| crystal | case | functional | remark | result |
|---|---|---|---|---|
| free-standing (101) slab of polar orthorhombic (Pca21) ZrO2 with 8 cation layers | polar axis c, with 1 × (OH⁻ added on the positive face and H⁺ added on the negative face) per 37 Å² cell | HSE06 on r²SCAN+rVV10 geometries | not checked against measurements; sensitive to the arrangement of H; the k-mesh can miss a band edge | ionisation energy of the positively polarised face 6.91 eV; IP (P⁻ surface) 6.79 eV; electron affinity χ of the positively poled surface 1.74 eV; EA of the negatively polarized surface 1.62 eV; calculated band gap Eg (counting any surface states) 5.2 eV |
| free-standing (100) slab of polar orthorhombic (Pca21) Hf0.5Zr0.5O2 with 6 cation layers | polar axis c, Hf and Zr in alternate planes, with 1 × (O replaced by 2 Cl) on each face per 26 Å² cell | r²SCAN+rVV10 | not checked against measurements; the k-mesh can miss a band edge | ionisation energy of the positively polarised face 8.04 eV; IP (P⁻ surface) 8.35 eV; electron affinity χ of the positively poled surface 4.73 eV; EA of the negatively polarized surface 5.05 eV; calculated band gap Eg (counting any surface states) 3.3 eV |
| a free-standing (100) film of 12 cation layers cut from tetragonal (P42/nmc) HfO2 | indexed on a 3.6 × 3.6 × 5.2 Å cell, bare | r²SCAN+rVV10 | not checked against measurements; it may have no barrier to the lower form; only metastable; the k-mesh can miss a band edge | IE (higher-E_vac face) 6.15 eV; ionisation potential referenced to the lower of the two faces' vacuum levels 5.18 eV; electron affinity (EA) at the higher-vacuum-level face 2.61 eV; electron affinity (E_vac − EC), lower-E_vac surface 1.65 eV; calculated band gap Eg (counting any surface states) 3.5 eV |